Simulation summary

Formula	Space group	Theory	Remark	E<sub>form</sub> [eV/atom]	experiment
BiZnLiF<sub>6</sub>	#143	SCAN+rVV10	-	-2.66	-
TiGeTe	#129	GGA-PBEsol	-	-0.65	-
YPd	Cmcm	MS-PBEl	-	-0.94	YPd (phase not stated): formation enthalpy = -0.984 eV/atom (298 K, high temperature calorimetry)
CuNa<sub>2</sub>RbO<sub>2</sub>	#58	r²SCAN	-	-1.22	-
Mg<sub>2</sub>Ba<sub>2</sub>P<sub>2</sub>O	#139	r²SCAN	-	-1.60	-
Sn<sub>3</sub>InBa<sub>2</sub>	#8	rev-vdW-DF2	doubtful: it includes the strain energy of another functional's geometry	-0.59	-
Zr<sub>4</sub>N<sub>3</sub>	#166	r2SCAN+SOC	doubtful: it includes the strain energy of another functional's geometry	-1.71	-
Ru<sub>7</sub>Ag	#123	GGA-PBEsol	-	0.22	-
AuBa	#166	BEEF-vdW	-	-0.65	-
NiCuMo<sub>2</sub>	#25	HSE	-	0.24	-
SnTi<sub>2</sub>SSe<sub>5</sub>	#156	rVV10	-	-0.84	-
PdIrZr<sub>6</sub>	#139	r2SCAN+SOC	-	-0.44	-
CdAgZr<sub>2</sub>	#123	r²SCAN	-	-0.06	-
Hf2ZrVN4	Pmm2	GGA-PBEsol	-	-1.60	-
BGa3P3Sb	P3m1	GGA-PBEsol	-	-0.04	-
WPbRaO<sub>6</sub>	#149	DFT-LDA	doubtful: it includes the strain energy of another functional's geometry	-2.25	-